Simulation summary

r²SCAN+rVV10 on rescaled r²SCAN geometries run on tungsten mononitride in Pm-3m, Br_i center, most stable site, Br takes a site of N and pushes that atom out, Br next to 3 W and 7 N, host N/W displaced off the lattice sites, Br taken from Br2 gas (remark: not checked against measurements; the lowest interstitial has a host atom off its site, which may take a high barrier to reach; in the undisturbed crystal it would dissolve less, bind to vacancies much more strongly and perhaps move faster; the small cell strains the interstitial, raising its energy) finished: solution energy (without zero-point energy) = 5.09 eV, solution energy (with zero-point energy from r2SCAN) = 5.12 eV
GGA-PBEsol run on bixbyite yttrium oxide, Au_i center, ground-state configuration along the migration path (remark: a rival form or path lies close; not checked against measurements) finished: lowest principal value of the elastic dipole (positive if it expands the crystal) (charge -1, Fermi level at the valence band top) = 11.8 eV, middle principal value of the elastic dipole (positive if it expands the crystal) (charge -1, Fermi level at the valence band top) = 24.3 eV, highest principal value of the elastic dipole (positive if it expands the crystal) (charge -1, Fermi level at the valence band top) = 27.3 eV